Si3H8/NbSi2(10-12) (Si-terminated, Si precoverage 13.7 nm⁻²), in-plane cell area 1.53 nm² by rev-vdW-DF2 (remark: the layer has a lower arrangement that the search missed) → sum of net atomic Bader charges over the adsorbate -0.05 e, adsorption-induced work function change -0.07 eV, highest harmonic wavenumber of the adsorbate 2155 1/cm
MoF6 on GaN(0001) with 75% of top Ga sites capped by NH2 and 25% by NH3, non-dissociative adsorption, θ = 0.95 nm⁻² by r2SCAN+rVV10 (remark: the gap nearly closes, so it's sensitive to the cell and method; the slab has an unscreened polarization field) → adsorbate charge state from Bader charge analysis (net charge, electron gain negative) -0.30 e, adsorption-induced change in vacuum level, ΔE_vac 0.96 eV, absolute net spin population of the adsorbate from Hirshfeld analysis 0.29 μB
NO on CH2CHCH2/Mo(110) at a precoverage of 2.7 CH2CHCH2/nm², in-plane cell area 1.12 nm² by rev-vdW-DF2 → sum of net atomic Bader charges over the adsorbate -1.45 e, adsorption-induced work function change 0.14 eV, highest harmonic wavenumber of the adsorbate 645 1/cm
MoF6 on fluorinated cubic bixbyite In2O3(111) with F_br at 3.4 nm⁻², non-dissociative adsorption, θ = 0.56 nm⁻² by r2SCAN+rVV10 (remark: at best metastable, as a reacted form is lower in r2SCAN+rVV10; a bond of the surface opens) → adsorbate charge state from Bader charge analysis (net charge, electron gain negative) -0.48 e, adsorption-induced change in vacuum level, ΔE_vac 0.56 eV
RuO4 adsorbed on H-terminated Ge(100)-(2×1) with one H per dimer atom, non-dissociative adsorption, θ = 0.78 nm⁻² by r2SCAN+rVV10 (remark: the gap nearly closes, so it's sensitive to the cell and method; at best metastable, as a reacted form is lower in r2SCAN+rVV10) → adsorbate charge state from Bader charge analysis (net charge, electron gain negative) -0.42 e, adsorption-induced change in vacuum level, ΔE_vac 0.42 eV
Cp adsorbed on Co/Si-terminated CoSi(100) precovered with 15.4 Si per nm², 1.17 nm² cell by rev-vdW-DF2 → sum of net atomic Bader charges over the adsorbate -1.75 e, adsorption-induced work function change -0.45 eV, highest harmonic wavenumber of the adsorbate 3109 1/cm
Al(CH3CH(CH2)CH3) adsorbed on Al-terminated D023-ZrAl3(110) by rev-vdW-DF2 → sum of net atomic Bader charges over the adsorbate -0.09 e, adsorption-induced work function shift Δφ for a surface area of 1.47 nm² per adsorbate -0.21 eV, highest harmonic wavenumber of the adsorbate 3003 1/cm
H(ads) on Mo3Si(110) (Si termination, CO precoverage 3.0 nm⁻²), in-plane cell area 1.35 nm² by rev-vdW-DF2 → sum of net atomic Bader charges over the adsorbate -0.38 e, adsorption-induced work function change 0.00 eV, highest harmonic wavenumber of the adsorbate 1227 1/cm